Calculated properties

| crystal | symmetry | system | method | remark | energy of formation [eV] |
|---|---|---|---|---|---|
| GaAg2Ba4 | R-3m, no. 166 | neutral Ba vacancy (V_Ba) (13-fold site), 28-atom supercell, referenced to the pure elements | HSE06 | doubtful: it includes the strain energy of another functional's geometry | 1.77 |
| Al2Co | P4/mmm, no. 123 | neutral Al vacancy (V_Al), 24-atom supercell, Al-rich conditions | HSE06 | doubtful: it includes the strain energy of another functional's geometry | 2.40 |
| W3Zr3N4 | C2, no. 5 | neutral W vacancy (V_W) (site 1 of 2), 30-atom supercell, referenced to the pure elements | r2SCAN | - | 0.51 |
| V7Ti6 | R-3m, no. 166 | neutral Ti vacancy (Vac_Ti) (14-fold site), 52-atom supercell, V-rich conditions | r2SCAN | - | 2.21 |
| Al8Fe4U | C2/m, no. 12 | neutral H interstitial defect (H_i), 26-atom supercell, referenced to the pure elements | PBEsol | - | -0.22 |
| Al4NiRh2 | R-3m, no. 166 | neutral Ni vacancy (V_Ni), 28-atom supercell, referenced to the pure elements | HSE06 | doubtful: it includes the strain energy of another functional's geometry | 1.73 |
| NbZr3S8 | R-3m, no. 166 | neutral interstitial S (S_i), 24-atom supercell, referenced to the pure elements | LDA | doubtful: it includes the strain energy of another functional's geometry | 0.14 |
| ordered AlP0.25As0.75 | Pmn2_1, no. 31 | neutral P-on-Al antisite defect (P_Al) (site 2 of 4), 32-atom supercell, referenced to the pure elements | r2SCAN | - | 3.18 |
| NiY2Si3 | P6/mmm, no. 191 | neutral Ni-on-Si antisite defect (Ni_Si), 24-atom supercell, referenced to the pure elements | PET-OMat-S (machine-learned potential) | - | 0.78 |
| InPt4La2Si3 | P-4m2, no. 115 | neutral Si vacancy (V_Si) (4-fold site), 30-atom supercell, referenced to the pure elements | r2SCAN+SOC | doubtful: it includes the strain energy of another functional's geometry | 1.45 |
| ZrAgZnSn | Pmmm | neutral Zr-on-Zn antisite, 32-atom cell, from the pure elements | BEEF-vdW | doubtful: it includes the strain energy of another functional's geometry | 0.50 |
| SnNiMg14 | Amm2, no. 38 | neutral interstitial Sn (Sn_i), 32-atom supercell, referenced to the pure elements | HSE06 | doubtful: it includes the strain energy of another functional's geometry | -0.06 |
| MoVS4 | - | neutral V-on-Mo antisite in a sheet, 36-atom cell, from the pure elements | WC | doubtful: it includes the strain energy of another functional's geometry | 0.08 |
| MoY3C3 | Cmcm, no. 63 | neutral Y-on-Mo antisite defect (Y_Mo), 28-atom supercell, referenced to the pure elements | HSE06 | doubtful: it includes the strain energy of another functional's geometry | 2.41 |
| Ag3LaSb2 | P-3m1, no. 164 | neutral La-on-Ag antisite defect (La_Ag) (6-fold site), 36-atom supercell, referenced to the pure elements | LDA | doubtful: it includes the strain energy of another functional's geometry | -1.56 |
| ordered PtS1.5Se0.5 | P3m1, no. 156 | neutral Cu interstitial defect (Cu_i), 36-atom supercell, referenced to the pure elements | vdW-DF2 | doubtful: it includes the strain energy of another functional's geometry | 1.63 |
| GaIn5P5Sb | Pmm2, no. 25 | neutral P vacancy (V_P) (site 4 of 5), 24-atom supercell, referenced to the pure elements | PBEsol | - | 2.48 |
| Ga5Mg2 | I4/mmm, no. 139 | neutral Ga-on-Mg antisite defect (Ga_Mg), 28-atom supercell, Mg-rich conditions | optPBE-vdW | doubtful: it includes the strain energy of another functional's geometry | 0.94 |
| Al7In6 | R-3m, no. 166 | neutral Al vacancy (V_Al) (6-fold site), 26-atom supercell, Al-rich conditions | HSE06 | doubtful: it includes the strain energy of another functional's geometry | 0.50 |
| Sn3NbS8 | - | neutral Nb-on-Sn antisite defect (Nb_Sn) (site 1 of 2) in a sheet, 36-atom supercell, referenced to the pure elements | SOGGA | doubtful: it includes the strain energy of another functional's geometry | -1.66 |
| Al3In4P7 | R3m, no. 160 | neutral P vacancy (V_P) (site 5 of 7), 42-atom supercell, referenced to the pure elements | MACE-MPA-0+D3(BJ) (machine-learned potential) | - | 1.46 |
| Nb3Mn8Ir | P3m1 | neutral Nb-on-Mn antisite (site 1 of 4), 36-atom cell, from the pure elements | PBEsol | - | 1.39 |
| MoTiW2Te8 | Pmm2, no. 25 | neutral Ti-on-Te antisite defect (Ti_Te) (next to 1 Mo and 2 W), 24-atom supercell, referenced to the pure elements | r2SCAN+rVV10 | - | 2.23 |
| PtNi6Ge | P-6m2 | neutral H interstitial, 24-atom cell, from the pure elements | HSE06 | doubtful: it includes the strain energy of another functional's geometry | -0.03 |
| GaCrB2O6 | R-3, no. 148 | neutral Ga vacancy (V_Ga), 40-atom supercell, referenced to the pure elements | LAK | doubtful: it includes the strain energy of another functional's geometry | 8.53 |
| Al6Cu2IrRu3 | P4/mmm, no. 123 | neutral Al vacancy (V_Al) (next to 6 Al, 4 Cu and 4 Ir), 48-atom supercell, referenced to the pure elements | r2SCAN+rVV10 | - | 1.77 |
| Zn3S2Te | Imm2 | neutral Te-on-S antisite, 30-atom cell, from the pure elements | PBEsol | - | 1.03 |
| Bi2ScBa3O9 | P-3m1, no. 164 | neutral Sc-on-Ba antisite defect (Sc_Ba) (site 2 of 2), 30-atom supercell, referenced to the pure elements | HSE06 | doubtful: it includes the strain energy of another functional's geometry | 0.22 |
| CaLaRh4In2 | P-6m2 | neutral La-on-In antisite, 32-atom cell, from the pure elements | PBEsol | - | -0.73 |
| NiPd3Se6 | R3, no. 146 | neutral Pd vacancy (V_Pd) (site 3 of 3), 30-atom supercell, referenced to the pure elements | TM | doubtful: it includes the strain energy of another functional's geometry | 1.30 |
| La2Ir4CuGa3 | P-4m2 | neutral Ir vacancy (site 1 of 3), 30-atom cell, from the pure elements | HSE06 | doubtful: it includes the strain energy of another functional's geometry | 1.76 |
| Y2IrPd3Ga4 | P-4m2 | neutral Pd vacancy (4-fold site), 30-atom cell, from the pure elements | r2SCAN+SOC | doubtful: it includes the strain energy of another functional's geometry | 1.51 |